At the HSE06 level, the (100) surface of HfAg3 [P4/nmm] (9.6 Å film) (remark: doubtful: it includes the strain energy of another functional's geometry) shows a surface energy of 1.31 J/m².
At the PBEsol level, TiVRhGa (110) [F-43m] (thickness t = 6.5 Å) shows a surface energy of 2.23 J/m².
At the SG4 level, the (10-11) surface of Co5Te6 [R-3] (10.8 Å film) (remark: doubtful: it includes the strain energy of another functional's geometry) shows a surface energy of 0.75 J/m².
According to HSE06, Pt₂Pd₈Bi (100) [C2/m] (thickness t = 6.9 Å) (remark: doubtful: it includes the strain energy of another functional's geometry) has a surface energy of 1.86 J/m².
At the AM05 level, BaCuAs (001) [P2₁3] (thickness t = 9.9 Å) (remark: doubtful: it includes the strain energy of another functional's geometry) shows a surface energy of 0.74 J/m².
According to r²SCAN+SOC, B11 TiAu (100) (thickness t = 5.0 Å) has a surface energy of 2.08 J/m².
According to r2SCAN, ScHfRhZn (110) [P4mm] (thickness t = 9.1 Å) has a surface energy of 1.56 J/m².
At the PET-MAD-S 1.6+D3(BJ) (machine-learned potential) level, ordered GaAs₀.₅Sb₀.₅ (100) [Pmn2₁] (thickness t = 4.2 Å) shows a surface energy of 0.61 J/m².
According to PBEsol, SrCaZn₂Si₂ (11-20) [P-3m1] (thickness t = 4.2 Å) has a surface energy of 1.02 J/m².
According to r2SCAN, the (100) surface of EuPtGe3 [I4mm] (8.9 Å film) (remark: doubtful: it includes the strain energy of another functional's geometry) has a surface energy of 0.80 J/m².
According to HSE06, EuPdGe₃ (100) [I4mm] (thickness t = 4.4 Å) (remark: doubtful: it includes the strain energy of another functional's geometry) has a surface energy of 0.79 J/m².
According to vdW-DF-cx, the (10-10) surface of MgAu4CuAl2 [R-3m] (3.9 Å film) (remark: doubtful: it includes the strain energy of another functional's geometry) has a surface energy of 1.52 J/m².
According to r2SCAN, In₂Al₃P₂As₃ (100) [C2] (thickness t = 9.1 Å) has a surface energy of 1.08 J/m².
According to vdW-DF2, Hf₂VPt (110) [P4/mmm] (thickness t = 4.6 Å) (remark: doubtful: it includes the strain energy of another functional's geometry) has a surface energy of 1.48 J/m².
According to PET-OMAD-S+D3(BJ) (machine-learned potential), GaAl₂PSb₂ (010) [Cm] (thickness t = 8.4 Å) has a surface energy of 0.91 J/m².
According to PBEsol, the (001) surface of PtSi2 [Pnnm] (12.5 Å film) has a surface energy of 1.51 J/m².
According to PBEsol, the (010) surface of Sc6As2S [C2/m] (3.7 Å film) has a surface energy of 1.40 J/m².
According to PET-OMat-S (machine-learned potential), HfTiCoIn (110) [P4mm] (thickness t = 6.3 Å) has a surface energy of 1.26 J/m².
According to PBEsol+D3, Ba₂CaB₂S₆ (100) [C2/m] (thickness t = 5.0 Å) (remark: doubtful: it includes the strain energy of another functional's geometry) has a surface energy of 0.67 J/m².
According to PBEsol, SrAu₃Si₂ (100) [C2/m] (thickness t = 21.9 Å) has a surface energy of 0.94 J/m².
According to EAM (force field), Zr₄CoNi (100) [I422] (thickness t = 6.3 Å) has a surface energy of 2.13 J/m².
According to SevenNet-0 (machine-learned potential), the (110) surface of Ti5Ni3 [P4/mmm] (4.2 Å film) has a surface energy of 1.59 J/m².
According to HISS, YZnNiGe₂ (100) [I-4m2] (thickness t = 4.0 Å) (remark: doubtful: it includes the strain energy of another functional's geometry) has a surface energy of 1.36 J/m².
At the r²SCAN+D3(BJ)-ATM level, VSiO₃ (001) [C2/c] (thickness t = 7.4 Å) (remark: not the ground state; doubtful: it includes the strain energy of another functional's geometry) shows a surface energy of 1.56 J/m².
At the BLYP level, the (110) surface of Cd2SeTe [Pmn21] (8.0 Å film) shows a surface energy of 0.40 J/m².
At the PBEsol level, Ag₄Cu (100) [P4/nmm] (thickness t = 7.1 Å) shows a surface energy of 1.26 J/m².
According to MACE-MPA-0 (machine-learned potential), Y₃Cu₂ (110) [Cmmm] (thickness t = 8.5 Å) has a surface energy of 0.99 J/m².
According to PET-OMat-S (machine-learned potential), Ti₂CoGa₃ (10-10) [P6₃/mmc] (thickness t = 13.0 Å) has a surface energy of 1.30 J/m².
According to PET-OMat-S (machine-learned potential), SrPd₄Bi₂ (001) [P4₂/mnm] (thickness t = 10.9 Å) has a surface energy of 0.81 J/m².
At the SevenNet-l3i5 (machine-learned potential) level, CaCo₂BP (100) [I4mm] (thickness t = 3.6 Å) shows a surface energy of 1.78 J/m².
According to HSE06, the (100) surface of K2MgH3F [Immm] (9.9 Å film) has a surface energy of 0.35 J/m².
At the PBEsol level, NaIO₃ (100) [Pnma] (thickness t = 9.6 Å) shows a surface energy of 0.30 J/m².